DFT results

[DD-PBE0 on HSE06 geometries] gallium mononitride, scandium–vacancy defect pair (Sc_Ga–V_N), charge +2, spin 1/2, about Cs symmetry, nucleus: Ga with 4 N at 1.93 to 2.04 Å, 5.13 Å from the atom with the most spin (remark: rough, as it's sensitive to the k-mesh; the isotropic part lacks core polarization): Fermi contact term for ⁶⁹Ga = 19.4 MHz, anisotropic part (A∥ − a_iso)/2 of the ⁶⁹Ga hyperfine interaction = 1.56 MHz